Calculated properties

r²SCAN predicts that cobalt at the Σ5 (310)[001] symmetric tilt grain boundary in fcc copper (substituting for Cu 2.7 Å from the boundary plane, one solute atom per 0.81 nm²) (remark: this method missed its lab check) has a segregation energy relative to a substitutional site in bulk Cu (negative = favorable segregation) of 0.03 eV.